Calculated properties

When rhombohedral WLiNa2O3Br3 [R3, #146] is calculated with hybrid DFT (HSE06) (remark: doubtful), the direction-averaged hole mass mh (harmonic mean) is 0.920 mₑ.

When orthorhombic AgSbSe [Pnma, #62] (-0.8% uniaxial strain along [001]) is calculated with DFT (r2SCAN), the volume is 29.5 Å^3/atom.

When wurtzite GaAs [P63mc] (+3.6% shear strain between [0001] and [1-100]) is calculated with PET-OMAD-S (machine-learned potential), the strain energy is 2.865 meV per atom and the τ is 1.123 GPa.

When cubic PbSn3Co2 [Pn-3m, #224] is calculated with DFT (r2SCAN), the ρ is 9.398 g/cc, the mean distance to the closest neighbouring atom is 2.694 Å, the lattice parameter a is 6.221 Å and the average distance from the Co site to its 8 nearest neighbors is 2.694 Å.

When orthorhombic CuAg2Li3 [Amm2, #38] (-2% biaxial strain in the (001) plane) is calculated with hybrid DFT (HSE06), the DOS near EF (about ±0.2 eV) is 0.267 states/eV per atom.

We ran DFT (r2SCAN) on cubic AlNiTcTi [F-43m, #216] and found that its ρ is 7.156 g/cc, its mean distance to the closest neighbouring atom is 2.593 Å, its lattice parameter a is 5.989 Å and its average distance from the Ni site to its 8 nearest neighbors is 2.593 Å.

We ran hybrid DFT (HSE06) on BeZnGe2N4 [Ama2] and found that its ρ is 5.563 g/cc, its mean distance to the closest neighbouring atom is 1.849 Å, its lattice parameter a is 6.170 Å, its b lattice parameter is 6.179 Å and its unit-cell edge length c is 8.633 Å.

We ran DFT (LDA) on cubic LaBa2SbO6 [Fm-3m, #225] and found that its calculated bandgap is 4.11 eV.

When cubic AlRe [Pm-3m, #221] (on the lattice of MnAl) is calculated with PBEsol+SOC, the calculated bandgap is 0.00 eV.

We ran DFT (r2SCAN) on orthorhombic Pt2NiRh21 [Immm, #71] and found that its volume is 13.8 Å^3/atom.

When orthorhombic AlPd6Sb [Amm2, #38] is calculated with DFT (r2SCAN), the DOS near EF (about ±0.4 eV) is 0.432 states/eV per atom and the total energy with respect to the P4/mmm-ordered phase is 2.757 meV per atom.

When C7H8Se [P21] (at 0.5 GPa) is calculated with r2SCAN+D3(BJ) (remark: without LO-TO splitting), the highest optical phonon frequency at Γ is 3205 cm-1.

When monoclinic FeY2MgO6 [C2/m, #12] (at 6 GPa) is calculated with PBEsol+U+SOC, the net magnetic moment μ is 0.20 μ_B/atom.

We ran DFT (r2SCAN) on cubic AlPtCoTa [F-43m, #216] and found that its ρ is 13.01 g/cc, its mean distance to the closest neighbouring atom is 2.676 Å, its lattice parameter a is 6.179 Å and its average distance from the Ta site to its 8 nearest neighbors is 2.676 Å.

When monoclinic Zn2Mg2TeS3 [Cm, #8] is calculated with DFT (r2SCAN), the conduction-band effective mass is 0.20 mₑ.

When trigonal Co2CuHf3 [P-3m1, #164] is calculated with PET-OMat-S (machine-learned potential), the B0 is 145 GPa.

When hexagonal Ni5Pt [P-62m, #189] is calculated with SevenNet-0 (machine-learned potential) (remark: without LO-TO splitting), the highest optical phonon frequency at Γ is 260 cm-1.

We ran DFT-PBEsol on rhombohedral MoVTi3N5 [R3m, #160] and found that its volume is 9.2 Å^3/atom.

When monoclinic Bi3La6PTe2 [C2/m, #12] is calculated with r2SCAN+SOC, the DOS near EF (about ±0.4 eV) is 0.379 states/eV per atom.

We ran vdW-DF2 on monoclinic BiSb3As4S4 [Cm, #8] and found that its volume is 29.2 Å^3/atom.

We ran DFT (r2SCAN) on tetragonal KHBr2 [I4/mcm, #140] (+4.5% shear strain between [001] and [100]) and found that its direction-averaged hole mass mh (harmonic mean) is 1.072 mₑ, its strain energy is 1.004 meV per atom and its τ is 0.259 GPa.

When SnReS4 [P3m1] is calculated with r2SCAN+rVV10, the formation enthalpy is -0.42 eV per atom.

When MnVSe3 [P21/m] is calculated with r2SCAN+rVV10, the largest local magnetic moment (spin contribution) is 3.795 μB.

We ran DFT (r2SCAN) on monoclinic Ti2CN [C2/m, #12] (-3% uniaxial strain along [100]) and found that its lattice parameter a is 9.744 Å, its b lattice parameter is 3.049 Å, its unit-cell edge length c is 5.279 Å, its ρ is 5.232 g/cc, its mean distance to the closest neighbouring atom is 2.116 Å and its shortest C nearest-neighbour distance is 2.113 Å.

When BaAg2GeSSe3 [Cm] is calculated with SevenNet-0 (machine-learned potential), the volume is 27.2 Å^3/atom.

We ran MACE-MPA-0 (machine-learned potential) on rhombohedral In5NAs2Sb2 [R3m, #160] and found that its G_Hill is 12.32 GPa, its E_Hill is 34.07 GPa, its C11 is 65.06 GPa, its C12 is 45.49 GPa, its C13 is 33.05 GPa and its C33 is 84.65 GPa.

When orthorhombic TlCdZnAgS4 [Aem2, #39] is calculated with AM05 (remark: doubtful: it includes the strain energy of another functional's geometry), the total energy with respect to the I-4-ordered phase is 3.690 meV per atom.

We ran rSCAN on IrPd2 [I4/mmm] (on the lattice of CoPd2) and found that its DOS near EF (about ±0.2 eV) is 1.501 states/eV per atom and its mean Fermi velocity ⟨vF⟩ is 3.701 10⁵ m/s.

When rhombohedral Ru3NiPt2 [R3m, #160] is calculated with rMGGAC, the calculated bandgap is 0.00 eV.

When alpha-quartz GeO2 [P3121, #152] (+1.5% uniaxial strain along [1-100]) is calculated with hybrid DFT (HSE06) (remark: doubtful: two programs disagree under PBEsol), the direction-averaged hole mass mh (harmonic mean) is 3.790 mₑ.

We ran MACE-MPA-0 (machine-learned potential) on trigonal Bi2Zn3 [P-3m1, #164] and found that its volume is 24.8 Å^3/atom.

When monoclinic Si [C2/m, #12] is calculated with hybrid DFT (HSE06), the calculated minimum direct band gap is 1.266 eV. In experiments on Si (phase not stated), the smallest direct gap is 3.4 eV (4.2 K, at the Γ point).